Calculated properties

According to r2SCAN+rVV10, the band of the umbrella of CH3 bonded to C (2 modes per cell) at the reacting site after the step O-H* + O-Hf(NEtMe)3* → (O)2Hf(NEtMe)2* + HNEtMe (earlier: Hf(NEtMe)4 binds at O-H and loses NEtMe as HNEtMe) on amorphous SiO₂ slab bearing 4.1 OH per square nanometer of surface (A_cell = 1.5 nm²) (remark: such values missed their lab check in r2SCAN+rVV10; one small patch, and a learned potential made the glass; the product may have lower forms) has an intensity-weighted centroid of the harmonic frequencies of 1389 cm-1.
At the r2SCAN meta-GGA level, HfO₂ (P2₁/c) (baddeleyite form with β = 100° and a < b < c, stretched by the same strain in all directions in the (010) plane, thickness unconstrained) (remark: past the first instability in r2SCAN) shows a volumetric strain under a biaxial strain of 5% of 5.7 %, a volumetric strain under a biaxial strain of 6% of 6.9 %, a volumetric strain under a biaxial strain of 7% of 7.9 % and a volumetric strain under a biaxial strain of 8% of 8.7 %.
According to r2SCAN meta-GGA, a Zn atom (neighbours O at 1.96, 1.98, 2.03 and 2.43 Å; H at 1.68 Å; nearest metal Ga at 2.72 Å; 1.68 Å from the defect) at interstitial H (charge -1; as H on metal; nearest metals Zn at 1.7 Å, Ga at 1.7 Å, Zn at 2.9 Å, Zn at 3.0 Å and In at 3.3 Å) in a-InGaZnO (In:Ga:Zn = 1:1:2) (remark: not checked against measurements; a learned potential made the glass; usually not the lowest form at this charge; includes a lasting rearrangement of the glass; without the cell's charged background, about 0.2 eV higher per unit of positive charge; with the core hole its sign may differ) has an initial-state Zn 1s core-level binding energy shift relative to the Zn average in the defect-free film of 0.29 eV and a change in the atom's initial-state Zn 1s binding energy on introducing the defect of 0.38 eV.
According to rev-vdW-DF2, BH adsorbed on the Ir (111) facet (remark: this method missed its lab check) has a formation energy relative to BH₃(g) and H₂(g) of -2.21 eV.
At the HSE06 hybrid DFT level, the point defect Al_Zr in monoclinic O₂Zr (P2₁/c) (charge 0, spin 1/2, about C1 symmetry, nucleus: O with 3 Zr at 2.03 to 2.18 Å, 2.98 Å from the atom with the most spin) (remark: a lower, rearranged state exists) shows an isotropic hyperfine interaction with the oxygen-17 nucleus of -3.24 MHz, a uniaxial hyperfine constant b of the oxygen-17 nucleus (A∥ = a + 2b) of -3.53 MHz, a ¹⁷O quadrupole coupling constant of -0.92 MHz, an electric field gradient asymmetry parameter of 0.60, a N↑ − N↓ in the atom's Voronoi cell of 0.019 electrons and an integrated s spin density inside the atomic PAW sphere of 0.001 electrons.
According to r2SCAN on r2SCAN+rVV10 geometries, a surface Cu atom (bonded to 9 Cu, and to S of the adsorbate; level with the adsorbate-free surface's top heavy atom) beside intact adsorbed SO2 on pristine Cu(111) (at a coverage of 1.14/nm²) has a ground-state Bader charge of Cu of 0.04 e and a Q_Bader of Cu (final state, incl. core-hole charge) of 0.53 e.
According to r2SCAN meta-GGA, Oᵢ-Oᵢ in alpha-Al₂O₃ (charge 0, C2 symmetry, local vibrational mode: the highest of 4 found about its light atoms) (remark: its lab check passed, but had no case like this; the structure may be metastable in r2SCAN) has a harmonic vibrational frequency of 1268 cm-1 and a harmonic frequency with ¹⁸O replacing ¹⁶O at both O sites of the defect of 1233 cm-1.
According to harmonic transition-state theory on r2SCAN+rVV10//rev-vdW-DF2, MoO₂F₂(ads) → MoOF₂(ads) + O(ads) on the Mo(110) surface (remark: the same calculation in rev-vdW-DF2 missed its lab check on barriers; it probably has a faster way to split) has a log10 k_f(200 °C) in s⁻¹ of 10.8, a log10 k_f(300 °C) in s⁻¹ of 11.2, a log10 k_f(400 °C) in s⁻¹ of 11.4, a log10 k_b (s⁻¹ per site, unit coverages) at 300 °C of 7.0 and a common logarithm of the reaction probability per molecule striking the surface from the gas at 300 °C of 0.0.
At the r2SCAN meta-GGA level, hydrogen interstitial at the Ga-core 90-degree Shockley partial in AsGa (F4̄3m) (Burgers vector 1/6⟨112⟩, line along ⟨110⟩, glide plane (111), core structure: glide set, with the double-period reconstruction, one defect per 16.0 Å of line) (remark: not checked against measurements) shows a bulk defect level (+1/-1) above E_v of 0.70 eV.
According to ωB97M-V/C-PCM//B3LYP-D4, the splitting of the Si–O linkage of Si(NH₂)₂(OH)-OSiH₃ (a molecular model of silicon oxynitride) by a molecule of HF in aqueous media (3 additional explicit water molecules, 1 M etchant, associative mechanism) (remark: this method missed its lab check) has a free energy of adduct intermediate IM3 with respect to the isolated reactants at 25 °C of -43.6 kJ/mol, a ΔG‡ of TS4 measured from the separated reactants (Si–F bond-forming step, 25 °C) of -10.5 kJ/mol, a ΔG(separated reactants → adduct Int4) at 25 °C of -62.1 kJ/mol, a G_rel of the 5th TS (Si-O bond scission, T = 25 °C, referenced to separated reactants) of 9.1 kJ/mol and a Gibbs free energy of the product complex relative to the separated reactants at 25 °C of -33.3 kJ/mol.
At the DD-PBE0 level, interstitial hydrogen in amorphous indium zinc oxide (In:Zn = 5:1) (remark: a learned potential made the glass; not checked against measurements) shows a standard deviation across samples of the (+1/-1) charge transition level, using the most stable site for each charge state (hydride only for charge -1) of 0.07 eV.
At the DFT (PBEsol) level, V_Ti at the Si-terminated (110) surface of FeB-type TiSi (most stable of the surface-atom displacements tried in the original surface cell) (remark: not checked against measurements; uses lower magnetic states in which it wasn't relaxed; this form of the face wouldn't be stable in equilibrium) shows an effective formation energy at 300 °C relative to the stoichiometric bulk crystal of 0.80 eV.
At the r2SCAN meta-GGA level, an In atom (bonded to 5 O; 3.65 Å from the defect) at an O vacancy (charge +2; the missing O was bonded to 3 In; nearest metals In at 2.1 Å, In at 2.1 Å, In at 2.3 Å, In at 3.5 Å and In at 3.6 Å) in amorphous-phase In₂O₃ (remark: such values missed their lab check, which had only other elements; a learned potential made the glass; includes a lasting rearrangement of the glass) shows an indium-115 quadrupolar coupling C_Q of -264 MHz and a quadrupolar asymmetry parameter η_Q of 0.21.
According to DFT (PBEsol), the band of the bend of H bonded to two Si (one mode per cell) at the reacting site after the step SiH2CH3* → SiH* + CH4(g) (at two bonded surface atoms (Si-SiH2CH3 and Si-H)) on otherwise H-terminated Si(110) (A_cell = 1.3 nm²) (remark: not checked against measurements; the product may have lower forms) has an I_IR per cell (E ⊥ surface) of 1.8 km/mol.
According to dielectric-dependent range-separated hybrid r2SCAN, free-standing 2H-WS₂ monolayer with an adsorbed Ag atom (remark: such values missed their lab check) has a (0/+) donor level above the valence band of 1.46 eV, a (0/+) donor level below the conduction band of 1.47 eV and a vacuum-referenced (+1/0) charge transition level of -4.97 eV.
According to HSE06 hybrid DFT, Li_Mg-V_O in rock-salt MgO (most stable geometry for each charge state) (remark: the supercell may bias an open shell's anisotropy; not checked against measurements) has a lowest (most negative or least positive) strain derivative of the formation energy among defect orientations, (001) biaxial tension, q = 0 of -25 meV/%, a (dE_f/dε_∥)_max over orientations, (001) biaxial strain, tension positive, q = 0 of -7 meV/%, a strain sensitivity of the defect formation energy under [110] uniaxial tensile stress, signed minimum over orientations (q = 0) of -12 meV/% and a strain derivative of the defect formation energy for uniaxial stress along [110] (tensile strain positive), charge state 0, maximum over defect orientations of -3 meV/%.
According to r2SCAN+rVV10, the reaction Si-O + H2O → Si-OH + H-O of one molecule with one Si-O bond in vitreous Y₂Si₂O₇ (at a representative 1.62 Å Si–O bond, with the attacked Si coordinated by 4 O, and the leaving O by 1 Si and 2 Y at 96° and 122° to that bond) (remark: a learned potential made the glass) has a computed zone-centre energy gap of the cell prior to the molecule's arrival of 4.90 eV.
According to ωB97X-D3(BJ), gaseous TeCl(OEt) (name: chloro(ethoxo)tellurium) has a Te-Cl internuclear distance of 2.326 Å, a Te-O internuclear distance of 1.925 Å and a Cl-Te-O bond angle of 98 degrees.
According to r2SCAN on r2SCAN+rVV10 geometries, the reaction Si-N + H2S → Si-SH + H-N of one molecule with one Si-N bond in vitreous Si₃N₄ (local geometry of one bond selected for a low transition state: length 1.82 Å, Si–N–Si angles involving it 90° and 134°, 4 N nearest neighbours at the attacked Si, 3 Si at the leaving N) (remark: barely checked against measurements; a learned potential made the glass; other bonds change too; probably about 0.2 eV too low, to judge by coupled cluster on molecules; the highest of 2 saddles) has a transition-state energy relative to the gas-phase molecule and pristine glass of 3.72 eV.
At the harmonic transition-state theory on RPBE//rev-vdW-DF2 level, the reaction Cu(acac)2* → Cu(CH3C(O)CHC(CH2)O)(acac)* + H* on Al-terminated θ-CuAl2(001) (acac: acetylacetonate) (remark: a bond is so stretched that an adsorbate may be little more than its pieces; it probably has a faster way to split) shows a log10 k_f(200 °C) in s⁻¹ of 6.6, a log10 k_f(300 °C) in s⁻¹ of 7.7 and a log10 k_f(400 °C) in s⁻¹ of 8.6.
At the transition-state theory on r2SCAN+rVV10 level, the reaction Hf(NMe2)4 → Hf(NMe2)3* + NMe2* (Hf(NMe2)4 = tetrakis(dimethylamido)hafnium) at a full inhibitor layer of ethanol (bound by EtOH + OH* → C2H5O* + H2O; 5.6 per nm²), less one molecule per cell, on Cu₂O(100) with a bridging OH density of 5.6 nm⁻², as a model of the native oxide on Cu (1.43 nm² surface unit cell, gas-phase pressure of 10 Pa) (remark: not checked against measurements; an unconfirmed saddle; other bonds change too; the product can fall back, so it assumes a further step that takes 1 s; with estimated vibrations) shows a log₁₀ of the net reaction rate per surface site (s⁻¹) at 150 °C, side reactions ignored of -24.8, a log₁₀ of the net reaction rate per surface site (s⁻¹) at 250 °C, side reactions ignored of -23.8 and a log₁₀ of the net reaction rate per surface site (s⁻¹) at 350 °C, side reactions ignored of -23.1.
At the transition-state theory on r2SCAN+rVV10 (no better than guessing on published processes) level, the initial uptake of tricarbonyl(trimethylenemethane)ruthenium after the inhibitor (dimethylamino)trimethylsilane (100 Pa; a layer with a one-molecule gap in each cell wherever it stays) on bare W(110) vs. a-SiO₂ (4.1 OH/nm²) (precursor gas at 10 Pa) (remark: this method missed its lab check on sticking probabilities; first steps on ideal surfaces, not a film's selectivity; one patch of a glass that a learned potential made; the limits are for a further step that takes 1 s or no time; the reference surface relaxed to a lower form; the slab has a lower form; this approach missed its lab check on selectivity; uptake on SiO2 is rough; uptake on W(110) may be too high) shows a lower limit of log10 of the uptake-rate ratio W(110)/SiO₂ at 250 °C of 15.7 and a maximum log10 ratio of uptake rates, W(110) over SiO₂, at 250 °C (upper bound) of 17.4.
At the transition-state theory on r2SCAN+rVV10 (no better than guessing on published processes) level, the initial uptake of MoOF4 after the inhibitor bis(dimethylamino)dimethylsilane (100 Pa; a layer with a one-molecule gap in each cell wherever it stays) on bare W(110) versus amorphous Si₃N₄ with 4.3 NH₂ and 4.3 NH per nm² (precursor gas at 10 Pa) (remark: this method missed its lab check on sticking probabilities; first steps on ideal surfaces, not a film's selectivity; one patch of a glass that a learned potential made; the slab has a lower form; this approach missed its lab check on selectivity; uptake on W(110) may be too high) shows a log10 of the ratio of the uptake rate on W(110) to that on Si₃N₄ at 250 °C of 0.0 and a log10 of the ratio of the uptake rate on W(110) to that on Si₃N₄ at 400 °C of 0.0.
According to rev-vdW-DF2, free-standing h-BN monolayer with an Cr adatom (remark: the electrons may not be bound; such values missed their lab check) has a (-/0) acceptor level above the valence band of 4.50 eV and a vacuum-referenced (0/-1) charge transition level of -1.47 eV.